Calculated properties

## TiAl2 (10-10) surface (P6_3/mmc), film thickness 13.2 Å
PBEsol results
specific surface energy: 1.67 J m⁻²

## Y5InSe4 (I4/m)
PET-OMat-S (machine-learned potential) results
remark: without LO-TO splitting
maximum zone-center phonon frequency (no LO-TO splitting): 203 1/cm

## ScZr2In3 (Cmmm)
HSE06 results
calculated band-gap energy: 0.00 eV

## ScInN2 (P3m1), (11-20) surface, 7.1 Å film
HISS results
calculated Eg^dir: 2.616 eV

## β-Ti3Au (Pm-3n), Er_Ti defect, 1 out of 24
SCAN+rVV10 results
DOS spin polarization near EF: -1.86 %
total spin magnetic moment of the cell: 3.163 μB
largest atomic spin magnetic moment: 3.065 μB

## NaCaLuH6 (P-6), Na_Lu^{0} defect, calculated in a cell of 54 atoms
HSE06 results
calculated largest gap near EF: 4.080 eV
calculated ε(lowest unoccupied) − ε(highest occupied): 0.000 eV

## CoNi (P-3m1), (10-11) surface, 6.2 Å film
PBEsol results
electron work function: 4.74 eV

## Ga2Al3As3Sb2 (I-4m2)
HSE06 results
volume per atom: 25.3 A^3/atom